{"compound": "rhombohedral Ba8Cl4NP3", "space_group": "R-3m", "method": "r2SCAN+rVV10", "energy above hull [meV/atom]": 39, "cohesive energy [eV/atom]": 4.28, "density [g/cm³]": 4.23}
{"compound": "orthorhombic manganese tantalate", "space_group": "Pbcn", "method": "r2SCAN+U", "distance to the next valence band of its spin [eV]": 0.00}
{"compound": "NaLi2PuCl8", "space_group": "P-1", "method": "r2SCAN+U", "quadrupole coupling size (Li) [MHz]": 0.121, "highest NQR line (Li) [MHz]": 0.068}
{"compound": "SrSn2Te3", "space_group": "Pmc21", "method": "r2SCAN+rVV10", "mean Bader charge (Sr) [e]": 1.46, "mean Bader charge (Sn) [e]": 0.64, "mean Bader charge (Te) [e]": -0.91}
{"compound": "rhombohedral BaCuPt2", "space_group": "R-3m", "method": "r2SCAN", "interband ε2 (0.5 eV)": 18, "interband ε2 (0.75 eV)": 15, "interband ε2 (1 eV)": 13, "interband ε2 (1.25 eV)": 11, "interband ε2 (1.5 eV)": 8.5, "interband ε2 (2 eV)": 8.1}
{"compound": "monoclinic CrS4TiV", "space_group": "Cm", "method": "r2SCAN", "formation energy [eV per atom]": -1.33}
{"compound": "orthorhombic CuGa2Pd8", "space_group": "Immm", "method": "r2SCAN", "reflectance (450 nm) [%]": 57, "reflectance (550 nm) [%]": 61, "reflectance (633 nm) [%]": 63, "reflectance (650 nm) [%]": 63}
{"compound": "tetragonal Br4Rb2V", "space_group": "I4/mmm", "method": "r2SCAN+U+rVV10 shifted to the HSE06 gap", "refractive index at long wavelengths": 1.74, "electronic permittivity": 3.02, "refractive index at 589 nm": 1.77, "birefringence at long wavelengths": 0.000, "birefringence at 589 nm": 0.001, "Abbe number": 35}
{"compound": "rhombohedral Cs4OTl2", "space_group": "R-3m", "method": "r2SCAN", "nearest neighbours (Cs–O) [Å]": 2.78, "nearest neighbours (Tl–Tl) [Å]": 3.21}
{"compound": "Si", "space_group": "C2/m", "method": "GW (G0W0@r2SCAN)", "calculated band gap [eV]": 0.94, "measured": "Si (phase not stated): band gap 1.12 eV (near room temperature)"}
{"compound": "orthorhombic F3Mn2O", "space_group": "Imma", "method": "r2SCAN+U shifted to the HSE06 gap", "refractive index at long wavelengths": 2.15, "electronic permittivity": 4.63, "refractive index at 589 nm": 3.31, "birefringence at long wavelengths": 0.474, "birefringence at 589 nm": 1.399, "onset of direct absorption at 1 per μm [eV]": 1.46}
{"compound": "WMoTeSeS2", "space_group": "P3m1", "method": "r2SCAN+rVV10", "interband ε2 (3 eV)": 14, "interband ε2 (5 eV)": 14}
{"compound": "monoclinic AsCd2Cl2", "space_group": "P21/c", "method": "r2SCAN+SOC", "valence spin splitting [meV]": 0.00, "valence spin splitting coefficient α [eV Å]": 0.00, "conduction spin splitting [meV]": 0.00, "conduction spin splitting coefficient α [eV Å]": 0.00}
{"compound": "Ag2Pb2NpO6", "space_group": "C2/m", "method": "r2SCAN", "nearest neighbours (Np–O) [Å]": 1.84, "nearest neighbours (Ag–O) [Å]": 2.06, "nearest neighbours (Pb–O) [Å]": 2.34}
{"compound": "CaMg4S5", "space_group": "C2/m", "method": "HSE06", "calculated least direct gap [eV]": 4.50, "calculated band gap with spin-orbit coupling [eV]": 4.15}
{"compound": "monoclinic Mn8ScTa3", "space_group": "Cm", "method": "r2SCAN", "mean Bader basin volume (Sc) [Å³]": 10.5, "mean Bader basin volume (Ta) [Å³]": 17.5, "mean Bader basin volume (Mn) [Å³]": 14.2}
{"compound": "monoclinic AlIrTi4", "space_group": "C2/m", "method": "r2SCAN", "field gradient Vzz (Al) [×10²¹ V/m²]": -1.30, "field gradient's asymmetry (Al)": 0.98, "quadrupole coupling size (Al) [MHz]": 4.62, "highest NQR line (Al) [MHz]": 1.23}
{"compound": "Tl3Re2OCl10", "space_group": "I4/mmm", "method": "r2SCAN+rVV10", "energy above hull [meV/atom]": 39, "cohesive energy [eV/atom]": 3.59, "density [g/cm³]": 5.41, "formation energy with spin-orbit coupling [eV/atom]": -1.110}
{"compound": "Tl2BaO4", "space_group": "Fd-3m", "method": "r2SCAN shifted to the HSE06 gap", "refractive index at long wavelengths": 2.16, "electronic permittivity": 4.66, "refractive index at 589 nm": 2.29, "onset of direct absorption at 1 per μm [eV]": 2.77, "calculated onset above band gap [eV]": 0.93, "onset of direct absorption at 10 per μm [eV]": 3.28}
{"compound": "monoclinic CNbTi2", "space_group": "C2/m", "method": "r2SCAN", "elastic constant (C11) [GPa]": 322, "elastic constant (C12) [GPa]": 111, "elastic constant (C13) [GPa]": 71.5, "elastic constant (C22) [GPa]": 325, "elastic constant (C23) [GPa]": 82.0, "elastic constant (C33) [GPa]": 262}
{"compound": "orthorhombic CoLa8NiRh2", "space_group": "Cmmm", "method": "r2SCAN", "colour CIELAB (L*)": 77, "colour CIELAB (a*)": 4, "colour CIELAB (b*)": 7, "colour CIELAB (C*)": 8}
{"compound": "orthorhombic Mo3Ti2V", "space_group": "Cmmm", "method": "r2SCAN", "colour CIELAB (L*)": 80, "colour CIELAB (a*)": -1, "colour CIELAB (b*)": 1, "colour CIELAB (C*)": 2}
{"compound": "Lu2ZnO4", "space_group": "C2/m", "method": "HSE06", "calculated band gap [eV]": 4.40}
{"compound": "monoclinic Br8IrKTl2", "space_group": "P2/m", "system": "193Ir Mössbauer effect", "method": "r2SCAN+rVV10", "isomer shift against Ir metal (Ir) [mm/s]": -1.51}